La2O3 in P6/mmm, neutral La vacancy, 30-atom cell, O-rich
functional: DFT (PBE)
remark: doubtful
formation energy: 2.15 eV

Sn2S2SeTe in P1, neutral Se vacancy (site 1 of 2), 24-atom cell, from the pure elements
functional: vdW-DF2
remark: doubtful: it includes the strain energy of another functional's geometry
formation energy: 0.45 eV

TaNbS4 in #187, C_i^{0}, 24-atom supercell, elemental reference states
functional: DFT (PBE)
remark: doubtful: it includes the strain energy of another functional's geometry
formation energy: 3.19 eV

CuAu-ordered Ga2PAs, V_P^{0}, 32-atom supercell, elemental reference states
functional: r2SCAN meta-GGA
formation energy: 4.03 eV

TaB in Fm-3m, neutral O interstitial, 32-atom cell, Ta-rich
functional: DFT (PBEsol)
formation energy: 1.30 eV

ZnMgSeTe in #156, Te_i^{0}, 36-atom supercell, elemental reference states
functional: SevenNet-l3i5 (machine-learned potential)
formation energy: 0.97 eV

AuMn in #221, V_Au^{0}, 32-atom supercell, Mn-rich conditions
functional: DFT (PBEsol)
formation energy: 1.60 eV

HfTi2 in #164, Ti_Hf^{0}, 24-atom supercell, Ti-rich conditions
functional: SevenNet-0 (machine-learned potential)
formation energy: 0.11 eV

W3MoS6Se2 in #8, V_S^{0} (site 5 of 6), 36-atom supercell, elemental reference states
functional: PET-OMAD-S+D3(BJ) (machine-learned potential)
formation energy: 3.52 eV

NiAl7 in #2, N_i^{0}, 32-atom supercell, Ni-rich conditions
functional: MACE-MPA-0 (machine-learned potential)
formation energy: -1.04 eV

SnSi9C2 in Cm, neutral C vacancy (next to 4 Si), 36-atom cell, from the pure elements
functional: MACE-MPA-0 (machine-learned potential)
formation energy: 0.33 eV

Ga5P2AsSb2 in Cm, neutral Ga-on-Sb antisite (site 2 of 2), 30-atom cell, from the pure elements
functional: DFT (PBEsol)
formation energy: 1.14 eV

TiTaAg3Al3 in #25, Ta_Ag^{0} (next to 4 Ag, 6 Al, 2 Ta and 2 Ti), 32-atom supercell, elemental reference states
functional: DFT (PBEsol)
formation energy: -0.31 eV

Si2GeN4 in P21/m, neutral N vacancy (site 2 of 4), 28-atom cell, from the pure elements
functional: WC
remark: doubtful: it includes the strain energy of another functional's geometry
formation energy: 4.39 eV

CdZn2S3 in #146, V_Cd^{0} (site 2 of 2), 24-atom supercell, elemental reference states
functional: SevenNet-l3i5+D3(BJ) (machine-learned potential)
formation energy: 3.61 eV

GaAs in Cmc21, neutral Ga vacancy, under +1% of biaxial strain in the (10-10) plane, 32-atom cell, As-rich
functional: PBEsol+D3
remark: doubtful: it includes the strain energy of another functional's geometry
formation energy: 2.66 eV

AlGa3N4 in P3m1, neutral Ga vacancy (site 2 of 3), 32-atom cell, from the pure elements
functional: r2SCAN meta-GGA
formation energy: 7.19 eV

molybdenum sulfoselenide in #164, S_Mo^{0} (next to 6 Se), 36-atom supercell, elemental reference states
functional: r2SCAN+D3(BJ)
formation energy: 5.93 eV

NbWSe2Te2 in #187, Cu_i^{0}, 24-atom supercell, elemental reference states
functional: rev-vdW-DF2
formation energy: 0.12 eV

rutile tin(IV) oxide in #136, V_Sn^{0}, 24-atom supercell, Sn-rich conditions
functional: MACE-MPA-0 (machine-learned potential)
formation energy: 11.74 eV

TiMnO3 in #161, Mn_Ti^{0}, 40-atom supercell, elemental reference states
functional: DFT (PBEsol)
formation energy: 4.25 eV

Au2Pb in #141, V_Pb^{0}, biaxially strained by -0.8% in the (001) plane, supercell of 24 atoms, lead-rich
functional: rSCAN
formation energy: 0.71 eV

Ge4SSe3, neutral Se vacancy (site 2 of 3) in a sheet, 32-atom cell, from the pure elements
functional: r2SCAN meta-GGA
remark: doubtful: it includes the strain energy of another functional's geometry
formation energy: 1.99 eV

K4ZnP2 in R-3m, neutral P vacancy, under +1% of biaxial strain in the (0001) plane, 28-atom cell, from the pure elements
functional: PET-OMat-S (machine-learned potential)
formation energy: 2.20 eV

Cu2SSe in P3m1, neutral Se vacancy (site 3 of 3), 36-atom cell, from the pure elements
functional: MACE-MPA-0 (machine-learned potential)
formation energy: 2.08 eV

GaAlO3 in #161, V_Ga^{0}, 40-atom supercell, elemental reference states
functional: DFT (PBEsol)
formation energy: 9.09 eV

LaYAl2O6 in #155, Y_Al^{0}, 40-atom supercell, elemental reference states
functional: DFT (PBE)
formation energy: 1.25 eV

MgZn3S4 in #156, V_S^{0} (site 1 of 4), 32-atom supercell, elemental reference states
functional: PET-OMat-S+D3(BJ) (machine-learned potential)
formation energy: 4.06 eV

hafnium nitride bromide, V_N^{0} in a sheet, 24-atom supercell, elemental reference states
functional: PW91
remark: doubtful: it includes the strain energy of another functional's geometry
formation energy: 4.51 eV

Ta2NbAl9 in #12, V_Ta^{0}, 36-atom supercell, elemental reference states
functional: DFT-LDA
formation energy: 2.00 eV

rocksalt silver monobromide, V_Br^{0}, 32-atom supercell, Ag-rich conditions
functional: SCAN
remark: doubtful: it includes the strain energy of another functional's geometry
formation energy: 0.53 eV

Mg7SeTe6 in #166, V_Mg^{0} (site 4 of 4), 42-atom supercell, elemental reference states
functional: RPBE
remark: doubtful: it includes the strain energy of another functional's geometry
formation energy: 2.52 eV